Simulation summary

formula  symmetry  case  method  remark  result
Pt2GaSi2  P63/mmc, hexagonal  -  r²SCAN  -  net magnetic moment μ 0.00 μB per atom
Zn2Mo3O8  P63mc  (10-13) surface  r²SCAN+U+rVV10  may be polar  surface formation energy 1.55 J m⁻²
SiO2  Pm-3m, cubic  substitutional B impurity at the Si site  the study of a defect (r²SCAN, against HSE06's band edges, with one trapped carrier's self-interaction removed)  -  defect formation energy at mid-gap under the most favorable growth conditions 1.19 eV; defect formation energy E_f (most stable site, EF at mid-gap, growth conditions favoring the defect) 1.19 eV
Zn3WN4  Pmn21  -  HSE06 with spin-orbit coupling where it matters, at 300 K  -  electron density-of-states effective mass (HSE06) 0.97 m_0
Mg24ScAl15N32  P1, triclinic  -  r²SCANh  -  mean atomic volume 10.8 Å^3/atom
CuIn3  P21/m, monoclinic  -  r²SCAN  -  net magnetic moment μ 0.00 μB per atom
Ti2GeC MAX phase  -  (0001)-oriented surface  r²SCAN+rVV10  -  surface formation energy 2.88 J m⁻²
GdHfRh2  P4/mmm, tetragonal  (110)-oriented surface  r²SCAN  -  surface formation energy 1.37 J m⁻²
Ga4SnAs2Te  I-42m, tetragonal  (001)-oriented surface  r²SCAN+rVV10  -  surface formation energy 0.79 J m⁻²
Ti5Si4  P41212, tetragonal  dilute Cu impurity  r²SCAN  -  E_sol(Cu) 0.80 eV; enthalpy of solution of Cu at saturation 0.92 eV; Cu impurity relaxation volume Ω_rel -4.3 Å^3; heat of solution at saturation minus that from the element 0.12 eV
NaGdGa4  P-6m2, hexagonal  (0001)-oriented surface  r²SCAN  -  work function φ 2.44 eV
PrCuGe2  Cmcm, orthorhombic  (131)-oriented surface  r²SCAN+rVV10  -  surface formation energy 1.09 J m⁻²